With r²SCAN+rVV10, we obtain for Mg2Ga2Te2S3 in P-3m1 a density of 4.17 g/cm³, an energy above competing phases of 23 meV/atom and a cohesive energy of 3.68 eV/atom.